{"compound": "Lu2S7Zr2", "space_group": "Fd-3m", "method": "r²SCAN", "bulk modulus [GPa]": 85}